First-principles data

MgNi3In2 (space group P6/mmm) by r2SCAN -> nearest neighbours (Mg–Ni) 2.60 Å, nearest neighbours (Ni–Ni) 2.60 Å, nearest neighbours (Ni–In) 2.61 Å
LiGdNiPb (space group F-43m) by r2SCAN -> nearest neighbours (Gd–Ni) 2.88 Å, nearest neighbours (Li–Pb) 2.88 Å
Ca8ZnIn2 (space group C2/m) by r2SCAN -> nearest neighbours (Ca–Zn) 3.15 Å, nearest neighbours (Ca–In) 3.20 Å
VFeB (space group Cmcm) by r2SCAN -> nearest neighbours (B–B) 1.75 Å, nearest neighbours (V–B) 2.22 Å, nearest neighbours (Fe–B) 2.23 Å
Na4YbGe2Se6 (space group C2) by r2SCAN -> nearest neighbours (Ge–Se) 2.37 Å, nearest neighbours (Na–Se) 2.95 Å, nearest neighbours (Yb–Se) 2.97 Å
Cs2Li2CeS4 (space group C2/m) by r²SCAN+rVV10 -> nearest neighbours (Li–S) 2.42 Å, nearest neighbours (Ce–S) 2.71 Å, nearest neighbours (Cs–S) 3.53 Å
Cs2CdH4 (space group Pnma) by r2SCAN -> nearest neighbours (Cd–H) 1.83 Å, nearest neighbours (Cs–H) 3.08 Å
Eu2ZnCoO2S2 (space group P3m1) by r2SCAN -> nearest neighbours (Co–O) 1.90 Å, nearest neighbours (Zn–O) 1.90 Å, nearest neighbours (Eu–O) 2.30 Å, nearest neighbours (Co–S) 2.34 Å, nearest neighbours (Zn–S) 2.38 Å
FeCu3 (space group R-3m) by r2SCAN -> nearest neighbours (Cu–Cu) 2.53 Å, nearest neighbours (Fe–Fe) 2.53 Å
CsSrMn2Br8 (space group P-3) by r²SCAN+U+rVV10 -> nearest neighbours (Mn–Br) 2.44 Å, nearest neighbours (Sr–Br) 3.02 Å, nearest neighbours (Cs–Br) 3.96 Å
Ca3MnBr2Cl6 (space group C2/m) by r²SCAN+U+rVV10 -> nearest neighbours (Mn–Cl) 2.52 Å, nearest neighbours (Ca–Cl) 2.72 Å, nearest neighbours (Ca–Br) 2.84 Å
sodium aurate (space group Cmcm) by r2SCAN -> nearest neighbours (Au–O) 2.00 Å, nearest neighbours (Na–O) 2.37 Å